Simulation summary

| compound | symmetry | system | method | remark | specific surface energy [J/m2] |
|---|---|---|---|---|---|
| Cs4O5Pa(110) surface | I4 | - | r2SCAN | - | 0.22 |
| B3Rh7(10-10) surface | P6_3mc | - | r2SCAN | - | 2.18 |
| SrPtIn4 | Cmcm | (100) surface | r²SCAN+rVV10 | - | 0.99 |
| perovskite calcium zirconium sulfide(121) surface | - | - | r²SCAN+rVV10 | - | 0.84 |
| tetragonal thallium monoselenide(310) surface | I4/mcm | - | r2SCAN | - | 0.26 |
| Mg2Ni3Zn(10-10) surface | P6_3/mmc | spin-restricted | r2SCAN | - | 1.59 |
| Ge4SeTh5(105) surface | Immm | - | r2SCAN | - | 0.91 |
| In2SbP | I-42d | (110) surface | r2SCAN | - | 0.55 |
| bismuth oxyselenide (Bi2O2Se) | I4/mmm | (101)-oriented surface | r²SCAN+rVV10 | - | 0.66 |
| Bi2SrZn(101) surface | I4/mmm | - | r2SCAN | - | 0.43 |
| AsBePSi(20-1) surface | Cc | - | r2SCAN | - | 1.10 |
| YSn2 | Cmcm | (151) surface | r2SCAN | perhaps lowered by a distortion | 0.87 |